Q: What does r2SCAN meta-GGA give for CaYNiGa2Si (I-4m2)?
A: The formation energy is -0.69 eV atom⁻¹.

Q: What does r2SCAN+rVV10 give for Bi2Mn2Ba (P-3m1)?
A: The bulk modulus B_0 is 40 GPa.

Q: What does an optimally tuned hybrid (PBE-based) give for Be2BaO3 (Cmcm)?
A: The optimally tuned short-range exact-exchange fraction is 31.9 % and the quadratic spread of the Wannier function used to tune the functional is 1.25 Å².

Q: What does r2SCAN+rVV10 give for NbNaTe2 (P6_3/mmc)?
A: The formation energy is -0.77 eV atom⁻¹.